First-principles data

When a regular Si-Si bond with added O near the interface of SiO2 on Si(001) (model 3) (1.6 Å into the Si from interface 1) is calculated with r2SCAN (remark: one site in one model; one charge is only metastable; the same calculation in HSE06 missed its lab check), the Et − Ev (+1/0), Si is -1.43 eV.